| formula | system | theory | remark | valence band maximum below the vacuum level [eV] |
|---|---|---|---|---|
| GaAsP2 | two-dimensional crystal, uniaxial strain of -0.75% parallel to the shortest primitive vector | WC | doubtful | 5.39 |